Calculated properties

β-Si3N4, Si-site Nb, net spin 0 μB at charge -3 and 1 μB at charge -4, in a metastable form at charge -3
functional: HISS
remark: one charge is never the lowest (negative U); an unsure charge correction
mass-weighted displacement ΔQ between the charge states (-3/-4): 1.57 amu^½ Å
largest displacement of an atom between the charge states (-3/-4): 0.13 Å

monoclinic ZrO2, O-site S, on the O site with 3 Zr neighbours at a mean 2.09 Å, net spin 1 μB at charge +1 and 0 μB at charge 0
functional: HISS
remark: it has rearranged away from the named sites; one charge is never the lowest (negative U)
mass-weighted displacement ΔQ between the charge states (+1/0): 2.88 amu^½ Å
largest displacement of an atom between the charge states (+1/0): 0.38 Å

low quartz (SiO2), O-site As, net spin 1 μB at charge +2 and 0 μB at charge +1, in a metastable form at charge +2
functional: DD-r2SCAN
remark: the spin is unsure; a lower electronic state was found; a lower state was found
mass-weighted displacement ΔQ between the charge states (+2/+1): 9.66 amu^½ Å
largest displacement of an atom between the charge states (+2/+1): 0.70 Å

4H-SiC (space group P63mc), Si-site Ca, on the quasi-cubic site of Si, net spin 1 μB at charge +1 and 2 μB at charge 0
functional: HSE06
remark: the spin is unsure; may be a broken-symmetry spin state
mass-weighted displacement ΔQ between the charge states (+1/0): 1.07 amu^½ Å
largest displacement of an atom between the charge states (+1/0): 0.12 Å

monoclinic HfO2, O-site vacancy paired with Hf-site La, on the O site with 3 Hf neighbours at a mean 2.08 Å, net spin 1 μB at charge 0 and 0 μB at charge -1
functional: HISS
mass-weighted displacement ΔQ between the charge states (0/-1): 2.85 amu^½ Å
largest displacement of an atom between the charge states (0/-1): 0.16 Å

Si-I, Ca in an interstitial position, net spin 0 μB at charge +2 and 1 μB at charge +1
functional: DD-r2SCAN
mass-weighted displacement ΔQ between the charge states (+2/+1): 0.47 amu^½ Å
largest displacement of an atom between the charge states (+2/+1): 0.03 Å

wurtzite GaN (space group P63mc), As on N's site next to a vacancy of Ga, net spin 0 μB at charge -1 and 1 μB at charge -2
functional: DD-r2SCAN
remark: the same atoms are lower as another defect; one charge is never the lowest (negative U)
mass-weighted displacement ΔQ between the charge states (-1/-2): 2.31 amu^½ Å
largest displacement of an atom between the charge states (-1/-2): 0.18 Å

α-Al2O3 (space group R-3c), vacancy of Al, net spin 3 μB at charge 0 and 2 μB at charge -1
functional: r²SCAN
remark: the spin is unsure
mass-weighted displacement ΔQ between the charge states (0/-1): 0.78 amu^½ Å
largest displacement of an atom between the charge states (0/-1): 0.05 Å

InGaZnO4 (space group P2/m), O-site P, with its cations ordered, on the O site with 3 In + 1 Zn neighbours at a mean 2.12 Å, net spin 0 μB at charge +7 and 1 μB at charge +6, in a metastable form at charge +6
functional: r²SCAN
remark: it has rearranged away from the named sites; one charge is never the lowest (negative U); an unsure charge correction
mass-weighted displacement ΔQ between the charge states (+7/+6): 4.80 amu^½ Å
largest displacement of an atom between the charge states (+7/+6): 0.33 Å